Computed values

W (tungsten), neutral C interstitial, 32-atom simulation cell, with respect to the elemental phases
functional: revTPSS
remark: doubtful: it includes the strain energy of another functional's geometry
defect formation enthalpy ΔH_f: 1.72 eV